Simulation summary

[PBEsol] K2NiF4 (dipotassium nickel tetrafluoride) (No. 139), neutral K self-interstitial (K_i), 28-atom supercell: greatest distance moved by any host atom = 0.435 angstrom